According to MS1, Mg4LaAl3 in P4/mmm (on the lattice of Mg4LaGa3) has a density of electronic states g(E) within roughly 0.2 eV on either side of the Fermi level of 0.355 states/eV per atom.
At the PET-MAD-S 1.6 (machine-learned potential) level, tetragonal V₄GaGe in P4/mmm, no. 123 shows a lowest Γ-point phonon frequency excluding acoustic modes (imaginary reported as negative) of 128.9 cm-1.
At the PBEsol level, tetragonal RbCdCl₂Br in P4/mmm, no. 123 shows a C13 of 18.34 GPa, a C33 of 59.35 GPa, a C44 of 9.62 GPa, a Poisson's ratio from the Hill-averaged bulk and shear moduli of 0.316, a longitudinal wave speed c_L in a polycrystal of 3.625 km s⁻¹ and a S-wave velocity of the polycrystalline material of 1.879 km s⁻¹.
At the OFR2 level, tetragonal Na₂ScRuO₆ in P4/mmm, no. 123 (ordered P4/mmm structure with 67% unlike-atom pairs) (remark: doubtful: it includes the strain energy of another functional's geometry) shows a relative energy vs. Fm3̄m ordering of 63.44 meV/atom.
At the PBEsol level, cubic ZrTl₆ in Fm3̄m, no. 225 (remark: without LO-TO splitting) shows a top zone-centre optical mode of 130 cm-1.
At the PET-OMAD-S (machine-learned potential) level, MgGeAs2 in I-42d (at 0.5 GPa) shows a Voigt–Reuss–Hill shear modulus of 24.52 GPa, an aggregate Young's modulus Y (VRH) of 64.34 GPa, a C11 of 84.15 GPa, a C12 of 47.82 GPa, a C13 of 45.62 GPa and a C33 of 70.14 GPa.
According to r2SCAN+D3(BJ), Cu2MoCl6 in R-3 (-1.5% biaxial strain in the (0001) plane) has a mean atomic volume of 21.0 Å^3/atom.
At the SevenNet-0+D3(BJ) (machine-learned potential) level, CH3N3O2S in P-1 (remark: doubtful: it relaxed to a cell whose proportions differ from the given one's by over 8%) shows an E_f of -0.30 eV atom⁻¹.
At the PET-OMat-S (machine-learned potential) level, tetragonal CoPtNi₂Ag₄ in I4mm, no. 107 shows a mean atomic volume of 14.9 Å^3/atom.
At the r²SCAN level, trigonal HfWSi₂C₄ in P3m1, no. 156 (ordered P3m1 structure with 20% unlike-atom pairs) shows a calculated bandgap of 0.00 eV.
At the vdW-DF-C09 level, tetragonal ordered GeS₀.₂₅Se₀.₂₅Te₀.₅ in I4̄2m, no. 121 shows a density of electronic states g(E) within roughly 0.2 eV on either side of the Fermi level of 0.387 states/eV per atom.
According to optB88-vdW, orthorhombic Ta₃O₈ in Pmma, no. 51 (uniaxial [010] strain of +1.5%) has a density of electronic states g(E) within roughly 0.4 eV on either side of the Fermi level of 0.437 states/eV per atom.